Relaxed structures from a DFT study of the etch step (*Ge)SiHCl2 → *GeH + SiCl2(g) (SiCl2 leaving) on Ge(111), with one H on each top Ge atom

They can include metastable forms, forms that only their symmetry keeps from distorting, and reference structures, such as a clean host or a free molecule. Many lattices were held, and may come from another functional. Learned potentials proposed many of the starting structures, and made any amorphous part.

A slab (2 Cl, 54 Ge, 18 H and 1 Si atoms), relaxed in r2SCAN+rVV10 with the first 27 atoms held:
75
Lattice="11.9997 0 0 -5.9999 10.3921 0 0 0 27.5" pbc="T T F"
H 0 0 6
H 4 0 6
H 8 0 6
H -2 3.464 6
H 2 3.464 6
H 6 3.464 6
H -4 6.928 6
H 0 6.928 6
H 4 6.928 6
Ge 0 0 7.541
Ge 4 0 7.541
Ge 8 0 7.541
Ge -2 3.464 7.541
Ge 2 3.464 7.541
Ge 6 3.464 7.541
Ge -4 6.928 7.541
Ge 0 6.928 7.541
Ge 4 6.928 7.541
Ge 0 2.309 8.358
Ge 4 2.309 8.358
Ge 8 2.309 8.358
Ge -2 5.773 8.358
Ge 2 5.773 8.358
Ge 6 5.773 8.358
Ge -4 9.237 8.358
Ge 0 9.237 8.358
Ge 4 9.237 8.358
Ge -0.001 2.309 10.793
Ge 3.995 2.306 10.791
Ge 8.003 2.308 10.795
Ge -2.001 5.772 10.793
Ge 2 5.775 10.795
Ge 6.003 5.772 10.797
Ge -4.008 9.23 10.797
Ge 0.003 9.236 10.793
Ge 4.002 9.233 10.801
Ge 1.997 1.147 11.61
Ge 5.999 1.155 11.603
Ge 10.003 1.151 11.616
Ge 0.001 4.618 11.609
Ge 4.001 4.615 11.603
Ge 8.003 4.615 11.62
Ge -1.998 8.083 11.603
Ge 2.003 8.081 11.626
Ge 5.996 8.073 11.64
Ge 5.999 1.157 14.04
Ge 3.999 4.608 14.046
Ge -1.99 8.082 14.04
Ge 1.998 1.141 14.052
Ge 10.003 1.154 14.057
Ge 0.002 4.617 14.051
Ge 8.005 4.617 14.065
Ge 2.002 8.084 14.076
Ge 6.011 8.074 14.098
Ge 7.997 0.014 14.839
Ge 1.998 3.45 14.833
Ge -1.993 3.461 14.846
Ge 6.003 3.46 14.844
Ge 0.001 6.922 14.848
Ge -1.993 10.388 14.833
Ge -3.97 6.923 14.853
Ge 4 6.912 14.869
Ge 5.997 10.391 14.86
H 0.005 0.013 16.409
H 7.979 0.063 16.383
H 1.992 3.438 16.382
H 5.994 3.449 16.395
H -1.983 3.46 16.395
H -3.9 6.928 16.396
H -0.011 6.913 16.398
H -1.989 10.385 16.383
Si 3.872 6.662 17.237
H 3.242 5.379 17.62
Cl 5.734 6.684 18.099
Cl 2.753 8.15 18.101

A slab (2 Cl, 54 Ge, 18 H and 1 Si atoms), relaxed in r2SCAN+rVV10 with the first 27 atoms held:
75
Lattice="11.9997 0 0 -5.9999 10.3921 0 0 0 27.5" pbc="T T F"
H 0 0 6
H 4 0 6
H 8 0 6
H -2 3.464 6
H 2 3.464 6
H 6 3.464 6
H -4 6.928 6
H 0 6.928 6
H 4 6.928 6
Ge 0 0 7.541
Ge 4 0 7.541
Ge 8 0 7.541
Ge -2 3.464 7.541
Ge 2 3.464 7.541
Ge 6 3.464 7.541
Ge -4 6.928 7.541
Ge 0 6.928 7.541
Ge 4 6.928 7.541
Ge 0 2.309 8.358
Ge 4 2.309 8.358
Ge 8 2.309 8.358
Ge -2 5.773 8.358
Ge 2 5.773 8.358
Ge 6 5.773 8.358
Ge -4 9.237 8.358
Ge 0 9.237 8.358
Ge 4 9.237 8.358
Ge 0.003 2.309 10.796
Ge 4.003 2.315 10.797
Ge 8.003 2.308 10.797
Ge -1.998 5.771 10.796
Ge 2.005 5.769 10.798
Ge 6.002 5.769 10.8
Ge -3.991 9.24 10.789
Ge -0.001 9.24 10.789
Ge 4.003 9.24 10.795
Ge 2.006 1.155 11.613
Ge 6.003 1.154 11.614
Ge 10.005 1.155 11.622
Ge 0.005 4.617 11.619
Ge 4.004 4.62 11.64
Ge 8.004 4.615 11.623
Ge -1.995 8.081 11.61
Ge 1.999 8.083 11.598
Ge 6.011 8.084 11.598
Ge 1.979 8.093 14.04
Ge 6.036 8.095 14.041
Ge 6.002 1.149 14.057
Ge 2.005 1.152 14.055
Ge 10.004 1.157 14.066
Ge 0.004 4.616 14.064
Ge 4.005 4.579 14.1
Ge 8.003 4.613 14.068
Ge -1.995 8.076 14.05
Ge 4.008 6.936 14.725
Ge 0.006 0.003 14.849
Ge 8.006 0.001 14.848
Ge -1.997 10.383 14.842
Ge 1.989 3.447 14.87
Ge 6.021 3.445 14.874
Ge -1.994 3.465 14.858
Ge -3.984 6.92 14.853
Ge 0 6.923 14.852
H 4.006 7.138 16.338
H 1.979 3.411 16.415
H 6.033 3.417 16.419
H -1.989 3.464 16.407
H -3.974 6.939 16.398
H -0.001 6.94 16.398
H -5.987 10.38 16.397
H -1.993 10.381 16.391
H 2.006 10.374 16.396
Si 4.013 7.209 18.148
Cl 2.434 5.82 18.326
Cl 5.695 5.944 18.315
